Simulation summary

gaseous SiMe2(OEt), name: ethoxodimethylsilicon | ωB97X-D3(BJ) | shortest Si–C bond length (central atom to ligand): 1.871 angstrom | longest Si–C distance from the central atom to a ligand: 1.881 angstrom | R_Si–O: 1.658 angstrom | θ(C–Si–C): 111 degrees | smallest C–Si–O valence angle: 105 degrees | largest angle subtended at Si by C and O: 110 degrees
silicon carbide in P63mc, hexagonal, 4H polytype, in shear on (0001) along [1-100], other stresses relaxed | DFT (r2SCAN) | min. Si-C distance at max. stress (neighbors defined at zero strain): 1.81 angstrom | largest separation of initially neighbouring silicon and carbon atoms at the highest stress reached: 2.05 angstrom
gaseous SiCpH, name: (cyclopentadienyl)hydridosilicon | ωB97X-D3(BJ) | shortest Si–C bond length (central atom to ligand): 2.099 angstrom | longest Si–C distance from the central atom to a ligand: 2.961 angstrom | centre-to-ligand Si–H distance: 1.542 angstrom | angle subtended at Si by the cyclopentadienyl ring centre and the H atom: 119 degrees
gaseous SiMe2(iPr), name: isopropyldimethylsilicon | ωB97X-D3(BJ) | shortest Si–C bond length (central atom to ligand): 1.882 angstrom | longest Si–C distance from the central atom to a ligand: 1.896 angstrom | smallest ∠(C–Si–C): 110 degrees | maximum C–Si–C valence angle: 111 degrees
gaseous Si(CH3)3(N(C(CH3)(NCH3))(CH3)) | PBE0-D3(BJ) | d_min(Si-C): 1.870 angstrom | longest silicon-carbon bond length: 1.88 angstrom
gaseous SiMe(CF3), name: methyl(trifluoromethyl)silicon | ωB97X-D3(BJ) | shortest Si–C bond length (central atom to ligand): 1.879 angstrom | longest Si–C distance from the central atom to a ligand: 1.977 angstrom | θ(C–Si–C): 94 degrees
gaseous Si(CH2tBu)F3⁺, doublet, in loosely held pieces, cation of: trifluoro(neopentyl)silane | ωB97X-D3(BJ) | d_min(Si–C): 1.800 angstrom | d_min(Si–F): 1.588 angstrom
gaseous SiCpH2⁺, singlet, cation of: (cyclopentadienyl)dihydridosilicon | ωB97X-D3(BJ) | shortest Si–C bond length (central atom to ligand): 1.929 angstrom | longest Si–C distance from the central atom to a ligand: 2.975 angstrom | centre-to-ligand Si–H distance: 1.473 angstrom | smallest angle subtended at Si by a Cp centroid and H: 92 degrees | Cp-Si-H angle (max.): 148 degrees | θ(H–Si–H): 120 degrees